Calculated properties

r2SCAN+rVV10 in VASP predicts that EtNH2 adsorbed on bare monoclinic ZrO2(-111) (non-dissociative adsorption, θ = 0.75 nm⁻²) has an E_ad (negative values indicate attraction to the surface) of -1.57 eV.

rev-vdW-DF2 predicts that HI on CH2CHCH2-precovered Mo(110) (2.7 CH2CHCH2/nm²) (A = 1.12 nm²) (remark: this method missed its lab check on clean surfaces) has an adsorption energy, with more negative values meaning stronger binding of -0.81 eV.

RPBE//rev-vdW-DF2 predicts that HCHO on Cl-precovered Ru(0001) (5.9 Cl/nm²) (A = 1.02 nm²) (remark: the same calculation in rev-vdW-DF2 missed its lab check on clean surfaces) has an adsorption energy, with more negative values meaning stronger binding of 0.03 eV and a change in E_ads with respect to the pristine surface (positive = less strongly bound) of 0.62 eV.

r2SCAN+rVV10//rev-vdW-DF2 gives CH3 on Cl-precovered Ir(111) (7.8 Cl/nm²) (A = 1.03 nm²) (remark: the same calculation in rev-vdW-DF2 missed its lab check on clean surfaces; the layer rearranges into a higher form than its reference, and a lower one may exist; the search may have missed a lower arrangement of the layer) an adsorption energy, with more negative values meaning stronger binding of -1.65 eV and a change in E_ads with respect to the pristine surface (positive = less strongly bound) of 0.51 eV.

RPBE-D3//r2SCAN+rVV10 predicts that MoCl5 adsorbed on bare rutile-phase TiO2(110) (non-dissociative adsorption, θ = 0.87 nm⁻²) (remark: not checked against measurements; depends on the slab's thickness; at best metastable, as a reacted form is lower in r2SCAN+rVV10) has an E_ad (negative values indicate attraction to the surface) of -0.85 eV.

RPBE//rev-vdW-DF2 predicts that SiH2I2(ads) on (Ni,Si)-terminated NiSi(111) with PF3(ads) already present at 2.6 nm⁻² (A = 1.16 nm²) (remark: the same calculation in rev-vdW-DF2 missed its lab check on clean surfaces; it may split as it lands) has an adsorption energy, with more negative values meaning stronger binding of 0.37 eV.

RPBE//rev-vdW-DF2 gives AlH3(N(CH3)3) adsorbate on Rh(111) predosed with 9.9 F per square nanometre (A = 1.01 nm²) (remark: the same calculation in rev-vdW-DF2 missed its lab check on clean surfaces; an adsorbed state may be short-lived; it may split as it lands) an adsorption energy, with more negative values meaning stronger binding of -1.90 eV and a change in E_ads with respect to the pristine surface (positive = less strongly bound) of 0.94 eV.